Calculated properties

With GGA-PBEsol, we obtain for NiGa2 in Fm-3m an average volume per atom of 14.7 Å3/atom. Calculations on W₂OsN in P6₃/mmc with r²SCAN yield an average volume per atom of 12.6 Å3/atom.